At the MACE-MPA-0 (machine-learned potential) level, LiPd2H (space group Fd-3m) shows a compression modulus of 62 GPa.
At the PBEsol level, ZnLaPt (space group No. 129) shows a compression modulus of 92 GPa.